Computed values

formula; space group; system; functional; computed Kane parameter Ep for the transition across the lowest direct bandgap [eV]
SbPO4; P2_1/m; -; r2SCAN; 2.55
RbNbS3; Cmc21; -; r2SCAN+rVV10; 0.00
TiS2; P-3m1; gap: HSE06, wavelength: 589, thickness: 500; r2SCAN; 2.01
Na2SnI4; C2/m; gap: HSE06, wavelength: 589, thickness: 500; r2SCAN; 2.97
SiBCP; R3m; -; r2SCAN; 0.84
paraelectric SbSI; -; -; r2SCAN; 0.30
LiCa3NbN4; P-1; gap: HSE06, wavelength: 800, thickness: 500; r2SCAN; 0.53
2H-MoTe2; -; -; r2SCAN; 1.45